Simulation summary

We ran LAK on r²SCAN geometries on a Ga atom (neighbours O at 1.80, 1.83 and 1.90 Å; nearest metal In at 2.95 Å; 1.83 Å from the defect) with the most spin in its sphere at an O vacancy (charge +1; the missing O was bonded to 2 In and 1 Ga; nearest metals Ga at 1.8 Å, In at 2.0 Å, In at 2.5 Å, Ga at 3.5 Å and In at 3.5 Å) in amorphous InGaZnO4 (cooled at 270 K/ps) (remark: not checked against measurements; a learned potential made the glass; the isotropic part lacks core polarization; this form is never the stable one in HSE06) and found that its Ga-69 isotropic HFCC is 2227 MHz, its principal value of A(⁶⁹Ga) with the smallest magnitude is 2151 MHz, its intermediate-magnitude ⁶⁹Ga A-tensor principal component is 2153 MHz and its gallium-69 principal hyperfine parameter A of largest magnitude is 2376 MHz.